Computed values

[HSE06@PBE] zinc-blende aluminum nitride(110) slab, 6.2 Å film: electron affinity χ = 2.86 eV [measured: AlN (phase not stated): electron affinity = 1.9 eV (clean surface, approximate)]
[GGA-PBE] MgScGaO₄ (magnesium scandium gallium oxide) in R3m, (112̄0) surface plane, 4.9 Å film: electron affinity χ = 2.58 eV